formula; space group; case; method; remark; result
tetragonal NbRu₂Fe(110) surface; #123; 11.0 Å slab; HSE; doubtful: it includes the strain energy of another functional's geometry; γ_surf 2.57 J/m²
triclinic Sr₂ZnPBi; #2; Sb incorporated on the Bi sublattice (Sb(Bi)), substitution level 1/6; r²SCAN; -; "calculated largest energy gap near the Fermi level 0.641 eV; calculated ε(lowest unoccupied) − ε(highest occupied) 0.641 eV"
trigonal Sc₃Ir₃Ge₂Si; #157; neutral Ir-site vacancy (V(Ir)), 27-atom simulation cell, with respect to the elemental phases; optB88-vdW; doubtful: it includes the strain energy of another functional's geometry; E_f 2.36 eV
monoclinic Ba₃Pd₂Zn₄; #12; -; HSE12s; -; average DOS within approximately ±0.4 eV of the Fermi level 0.556 states/eV per atom